At the r²SCAN level, SrPdF6 [R-3] (remark: doubtful) shows a hole mass (harmonic mean over directions) of 3.494 m_e.

According to GGA-PBEsol, GaAl₄N₅ [I4̄] (+3% [110] uniaxial strain) has an energy relative to the unstrained cell of 7.155 meV/atom and a uniaxial stress, positive in tension of 7.352 GPa.

According to PBEsol+U, PbHfO3 [Amm2] (on the lattice of PbTiO3) has a hole mass (harmonic mean over directions) of 0.435 m_e.

At the MVS level, Y2Zr2BiSb [I4mm] shows a density of states within about 0.4 eV of the Fermi level of 0.873 states/eV per atom.

At the SevenNet-l3i5 (machine-learned potential) level, Ru3CoPtNi [P4mm] shows a lowest optical phonon at the zone centre (negative if imaginary) of 65.85 cm⁻¹.

At the r2SCAN+SOC level, MgMo₅Te₈ [F4̄3m] (remark: doubtful: the gap is so narrow that the bands may be inverted) shows a hole mass (harmonic mean over directions) of 1.427 m_e.

According to LAK, InPbI3 [Cmcm] has a formation energy of -0.94 eV/atom.

At the MACE-MPA-0 (machine-learned potential) level, BaTiSe₃ (barium titanium selenide) [Pm3̄m] shows a lowest optical phonon at the zone centre (negative if imaginary) of -119.8 cm⁻¹.

At the MACE-MPA-0 (machine-learned potential) level, Sc2TiP3 [P-3m1] shows a formation energy of -1.37 eV/atom.

At the PET-OMat-S (machine-learned potential) level, Ag₂Cu₂TiS₄ [I4̄2m] (remark: without LO-TO splitting) shows a highest zone-center phonon of 401 cm-1.

According to r²SCAN, YMn₂Co₂ [I4/mmm] (biaxial ε_∥ = +0.5%, (110) plane) (remark: doubtful) has a lattice constant a of 3.915 Å, a lattice constant c of 10.21 Å, a density of 6.723 g/cm³, a mean distance to the nearest neighbour of 2.438 Å, a shortest distance from Y to its first shell of neighbours of 2.962 Å and a longest distance from Y to its first shell of neighbours of 3.216 Å.

According to r²SCAN, Sc₂InSe [R3̄m] has a formation energy of -1.14 eV/atom.

According to r²SCAN, TaV2Rh3Ni6 [C2/m] (+3% biaxial strain in the (100) plane) has a longest distance from Ta to its first shell of neighbours of 2.677 Å and a strain normal to the (100) plane of -2.102 %.

At the GFN1-xTB (tight binding) level, Ge₄Si₃C [R3m] shows a computed band gap of 0.00 eV.

According to HSEsol, Fe₂Si₈As₃P₅ [P1] (P1 chemical order, 53% hetero-pairs) has a computed smallest direct gap of 1.970 eV.

According to DD-RSH-CAM, BaSb2Nb2O9 [I4/mmm] has a computed band gap of 3.45 eV.

At the r²SCAN level, Y₆Sc₂O [Fm3̄m] shows a density of 4.334 g/cm³, a mean distance to the nearest neighbour of 2.647 Å, a lattice constant a of 9.932 Å and a mean distance from the Sc site to its 12 nearest neighbours of 3.513 Å.

At the r2SCAN+rVV10 level, TiSn₂S₄Se₂ [C2/m] shows a volume of 23.1 Å³/atom.

At the GGA-PBEsol level, half-Heusler ErNiBi shows a computed band gap of 0.00 eV.

At the DFT-LDA level, Ir₈Ni [I4/mmm] shows a density of states within about 0.2 eV of the Fermi level of 1.089 states/eV per atom.

According to vdW-DF-cx, In3Al4P4As3 [R3m] (at 3 GPa) has a computed smallest direct gap of 1.063 eV.

According to GAM, YLu3Cu4C4 [Fmm2] has a computed band gap of 0.00 eV.

At the GGA-PBEsol level, LiCu₂TaSeS₃ [Imm2] shows a volume of 22.7 Å³/atom.

At the GGA-PBEsol level, Co₂Pt [P3̄m1] (biaxial ε_∥ = +2%, (0001) plane) shows a density of states within about 0.2 eV of the Fermi level of 0.910 states/eV per atom, a mean Fermi velocity of 3.819 10⁵ m/s, a spin polarisation near the Fermi level of -61.02 %, a largest spin moment on one atom of 1.787 μB, an orbital moment of the most magnetic element of 0.093 μB and an energy relative to the unstrained cell of 14.83 meV/atom.